In3RhMg3Ge2 [No. 189]
functional: r2SCAN
N(E_F): 0.30 per eV per atom

RuMnV6 [No. 38]
functional: r2SCAN
N(E_F): 0.78 per eV per atom

Y2Ta2C3 [C2/m]
functional: r2SCAN
N(E_F): 0.43 per eV per atom

Ga4PtNiY2 [No. 38]
functional: r2SCAN
N(E_F): 0.36 per eV per atom

RuTiSi [No. 62]
functional: r2SCAN
N(E_F): 0.22 per eV per atom

Ni6Mg2C [No. 123]
functional: r2SCAN
N(E_F): 0.14 per eV per atom

Cr2LuSi2 [No. 139]
functional: r2SCAN
N(E_F): 0.43 per eV per atom

Mg23Y6Sb [No. 225]
functional: r2SCAN
N(E_F): 0.62 per eV per atom